{"formula": "Rb2KNb3O9", "sg": "P3m1", "case": "at 12 GPa", "xc": "r²SCAN", "median ħω of optical transitions [eV]": 6.106}
{"formula": "Cs5AuO2Te", "sg": "P4/mmm", "case": "+1.5% uniaxial strain along [001]", "xc": "SCAN+rVV10", "median ħω of optical transitions [eV]": 6.016}
{"formula": "AgLi5S4", "sg": "No. 12", "xc": "r²SCAN", "median ħω of optical transitions [eV]": 1.945}
{"formula": "bismuth oxysulfide", "sg": "No. 58", "xc": "HSE", "median ħω of optical transitions [eV]": 4.928}
{"formula": "zinc metagermanate ilmenite", "case": "under biaxial strain of -1.5% in the (11-20) plane", "xc": "GGA-PBEsol", "median ħω of optical transitions [eV]": 9.519, "E(ε) − E(0) [meV atom⁻¹]": 4.877, "mean in-plane normal stress in the tension-positive convention [GPa]": -5.027}
{"formula": "ReTaTe4", "sg": "No. 51", "xc": "HSEsol", "median ħω of optical transitions [eV]": 3.469}
{"formula": "chalcopyrite MgSiAs2", "sg": "I-42d", "xc": "optB86b-vdW", "median ħω of optical transitions [eV]": 3.872}
{"formula": "Hf2N2Se", "sg": "No. 164", "xc": "HSE06+BSE", "median ħω of optical transitions [eV]": 5.734}
{"formula": "O8Si2SnZr", "sg": "No. 82", "case": "+3% (001) biaxial strain, out-of-plane dimension fixed", "xc": "GGA-PBEsol", "median ħω of optical transitions [eV]": 8.309, "E(ε) − E(0) [meV atom⁻¹]": 29.56, "mean in-plane normal stress in the tension-positive convention [GPa]": 15.54}
{"formula": "Ga2S2SeTeZn", "sg": "No. 1", "xc": "LAK", "median ħω of optical transitions [eV]": 5.899}
{"formula": "ordered Ba0.25Sr0.75O2", "sg": "No. 25", "xc": "TPSS", "median ħω of optical transitions [eV]": 9.325}
{"formula": "InO6ScY2", "sg": "No. 148", "xc": "r²SCAN", "median ħω of optical transitions [eV]": 8.895}
{"formula": "Sr2SeI2", "sg": "P-3m1", "case": "on the lattice of Sr2TeI2", "xc": "HSE06+BSE", "median ħω of optical transitions [eV]": 5.925}
{"formula": "ordered Sn0.5Ge0.5O", "sg": "No. 7", "xc": "mBJ", "median ħω of optical transitions [eV]": 5.074}
{"formula": "hexagonal diamond silicon", "xc": "r²SCAN", "median ħω of optical transitions [eV]": 4.199, "total energy with respect to the P43212 structure [meV atom⁻¹]": -194.8}
{"formula": "Ca2F7K3", "sg": "No. 139", "xc": "GGA-PBEsol", "median ħω of optical transitions [eV]": 13.45}